First-principles data

When BiKRb$_{2}$ (P6$_{3}$/mmc) is calculated with HSE06 with spin-orbit coupling, the signed inversion gap at the HSE06 level (positive if normal, negative if inverted) is -0.05 eV, the HSE06 band gap including spin–orbit coupling is 0.00 eV and the topologically nontrivial band gap calculated with HSE06 is 0.00 eV.

When rock-salt zirconium mononitride (Fm-3m) is calculated with derived from r2SCAN and from Eliashberg theory (on PBEsol's linear response), the B$_{c}$(0 K) is 87 mT.